Calculations on Zn₂TeSe in I4̄2d with DFT (r2SCAN) yield a net magnetic moment μ of 0.00 Bohr magnetons per atom.
Calculations on CrV₁₂Si₃ in Pmmm with DFT (r2SCAN) yield an E_form of -0.38 eV atom⁻¹.
With DFT (r2SCAN), we obtain for Y₂GeAs(0 1 0) surface in Cmcm a surface energy γ of 0.85 J/m².
Calculations on Zr₆MgO₁₂ in R3̄ with r2SCAN+rVV10, from the optical spectrum yield an ω_p,intra of 0.90 eV.
With an index that was given by hand, we obtain for Ho3NTe3 in P21/c (gap: HSE06, wavelength: 193, period: 100, width: 30, height: 150) (remark: with an index that was given by hand) a wire-grid polarizer extinction ratio at 193 nm of 20.6 dB, a transmittance of the wire-grid polariser at a wavelength of 193 nm of 28 %, a Re(ñ) of the film at 193 nm of 1.66 and a film extinction coefficient at 193 nm of 1.81.
Calculations on Sc2WO6 in P42/mnm with hybrid DFT (HSE06) yield a calculated E_g (direct) of 3.99 eV, a mass per unit volume of 5.85 g/cc and a ΔE vs. competing phases of 26 meV atom⁻¹.
With r2SCAN+rVV10, we obtain for GdSbTe3 in Pnma a bulk modulus B of 37 GPa.
Calculations on antiperovskite TlEr₃C(2 1 0) surface with DFT (r2SCAN) yield an electron work function of 3.08 eV.
Calculations on SnOs in P2₁3 (temperature: 300, mass of: Os, mass: 101.1) with Boltzmann equation in r2SCAN, with Os's mass set to 101.1 yield a coherence fraction κ_C/(κ_P + κ_C) at 300 K from r2SCAN BTE calculations with one element's mass modified of 4.00 %, a four-phonon scattering fraction for heat-carrying modes at 300 K from the Boltzmann transport equation with r2SCAN and an altered atomic mass for one element of 5.0 %, a phonon MFP at 50% κ_L accumulation at 300 K from the r2SCAN BTE with the atomic mass of one element modified of 17.3 nm, a lattice thermal conductivity along the a axis at 300 K from the Boltzmann transport equation in r2SCAN with the atomic mass of one element changed of 4.43 W/mK, a κ_L along b at 300 K (r2SCAN, phonon BTE, modified mass for one element) of 4.43 W/mK and a c-axis lattice thermal conductivity at 300 K from the Boltzmann transport equation in r2SCAN with the atomic mass of one element altered of 4.43 W/mK.
With isotropic Eliashberg theory in PBEsol, we obtain for In₃Se₄ in R3̄m an isotropic Eliashberg T_c of 0.3 K.
With DFT (r2SCAN), we obtain for Pt₂Y₂O₇ in Fd3̄m a mean atomic volume of 12.0 Å³ per atom.
Calculations on ZnSr₃ON₂ in P4/mmm with AMSET without the carriers' screening of phonons (r2SCAN's bands fitted to HSE06's, with spin-orbit coupling) yield a hole mobility at 600 K (AMSET) of 3 cm2/V·s, an AMSET power factor S²σ at optimal hole doping at 600 K of 3.9 μW/(cm K²), a p-type Seebeck coefficient S (10¹⁹ cm⁻³, 600 K, AMSET) of 427 μV/K, a figure of merit zT at 600 K and optimal hole doping, using an assumed value of κ_l of 0.19, a second-best-axis μ_p at 600 K computed with AMSET of 4 cm2/V·s and a Fröhlich scattering rate for holes in the pristine material at 600 K of 527.8 per ps.